Simulation summary

Within r2SCAN, PdAu2Sn6 (C2/m) is found to have a formation enthalpy of -0.08 eV/atom.